We ran B3PW91 on ZnCaSi2N4 (I-4, #82) and found that its calculated smallest direct gap is 4.838 eV.